Hf3ZrS8 (R-3m)
functional: rev-vdW-DF2
energy relative to the composition-weighted average of HfS₂ and ZrS₂ in their R-3m forms: 0.591 meV per atom